Calculated properties

- CdCN2 (space group R-3m), (10-10) surface, 6.1 Å film: WC electron affinity (EA) 4.74 eV
- calcium dioxide (1 0 0) (space group Pna2<sub>1</sub>, orthorhombic), 14.0 Å slab: HSEsol electron affinity (EA) 1.18 eV
- Cs<sub>2</sub>HOCl, film with its surfaces parallel to the (010) planes, ≈9-Å-thick layer, indices in the ordered crystal's lattice basis: HSE06 electron affinity (EA) 0.98 eV
- InGa2As2Sb (space group Cm), (010) surface, 8.4 Å film: r²SCAN+D4 electron affinity (EA) 3.84 eV
- Zr<sub>3</sub>S<sub>2</sub>Se<sub>3</sub>Te (space group Cm, monoclinic), atomically thin sheet, 2-layer-thick film: mBEEF electron affinity (EA) 5.30 eV
- BaHAt (1 0 0) (space group P4/nmm, tetragonal), 11.8 Å slab: r2SCAN electron affinity (EA) 1.44 eV
- Cr2TeO6 (space group P42/mnm), (001) surface, 18.3 Å film: r2SCAN electron affinity (EA) 6.09 eV
- Hg<sub>2</sub>ZnS<sub>3</sub> (0 1 0) (space group Cmc2<sub>1</sub>, orthorhombic), 10.5 Å slab: optB88-vdW electron affinity (EA) 4.99 eV
- CaTl<sub>2</sub>Br<sub>4</sub> (1 0 0) (space group C2/m, monoclinic), 12.2 Å slab: LDA electron affinity (EA) 3.20 eV
- MgTe2 (space group Pnnm), (010) surface, 17.6 Å film: TASK electron affinity (EA) 3.50 eV
- rubidium bisulfide (11-20) (space group R3m, rhombohedral), 10.3 Å slab: MVS electron affinity (EA) 0.89 eV
- NaAuC<sub>2</sub> (1 1 0) (space group P4/mmm, tetragonal), 5.3 Å slab: r²SCAN+D3(BJ) electron affinity (EA) 3.47 eV
- As4S3Te3 (space group Cm), sheet, 1 layer: rev-vdW-DF2 (remark: doubtful) electron affinity (EA) 5.23 eV
- KAuCl2 (space group C2/m), (010) surface, 14.8 Å film: HSE06 electron affinity (EA) 2.07 eV
- ordered Mg<sub>0.2</sub>Cd<sub>0.4</sub>Hg<sub>0.4</sub>S (1 0 0) (space group Imm2, orthorhombic), 8.2 Å slab: PBEsol electron affinity (EA) 4.57 eV
- ordered Cd<sub>0.2</sub>Hg<sub>0.8</sub>S<sub>0.2</sub>Se<sub>0.8</sub> (1 0 0) (space group Imm2, orthorhombic), 8.6 Å slab: HSE06 electron affinity (EA) 4.54 eV
- K3H2F (space group Immm), (100) surface, 9.7 Å film: r2SCAN electron affinity (EA) 0.39 eV
- tetragonal silver tetraiodocadmate (1 0 1) (space group I-42m, tetragonal), 5.7 Å slab: HISS electron affinity (EA) 3.09 eV
- SrCl<sub>4</sub> (1 0 0) (space group P-1, triclinic), 5.1 Å slab: PBEsol electron affinity (EA) 4.87 eV
- Tl<sub>2</sub>CdGeS<sub>4</sub> (1 0 0) (space group I-42m, tetragonal), 11.5 Å slab: MGGAC electron affinity (EA) 4.85 eV
- KMnO4 (space group Pnma), (001) surface, 7.4 Å film: HSE06 electron affinity (EA) 5.11 eV
- sodium aluminum iodide (1 0 0) (space group I-4, tetragonal), 17.8 Å slab: r²SCAN+rVV10 electron affinity (EA) 2.44 eV
- AgMnO4 (space group P21/c), (010) surface, 12.5 Å film: HSE12s electron affinity (EA) 5.79 eV
- SrGaAlS4 (space group P4/nbm), (101) surface, 9.2 Å film: rev-vdW-DF2 (remark: doubtful: the cell isn't fully relaxed) electron affinity (EA) 3.94 eV